- NiMn<sub>2</sub>Se<sub>4</sub> (space group C2/m, monoclinic): r2SCAN meta-GGA (remark: metallic, and in good metals electrons carry most of the heat) K/μ 2.16, longitudinal sound velocity v<sub>L</sub> 4.20 km/s, S-wave velocity V<sub>S</sub> 2.25 km/s, average acoustic velocity 2.51 km/s, Debye temperature 280 K, κ<sub>L</sub>,min 0.68 W m-1 K-1
- Sc<sub>2</sub>ZrAuN (space group P4/mmm, tetragonal): r2SCAN meta-GGA calculated band gap 0.00 eV
- WRuP (space group Pnma, orthorhombic): r2SCAN meta-GGA calculated band gap including spin-orbit coupling 0.00 eV
- Ti<sub>4</sub>PdIn (space group P4/mmm, tetragonal): r2SCAN meta-GGA resistivity–mean free path product along the worst axis 26.8 ×10⁻¹⁶ Ω m²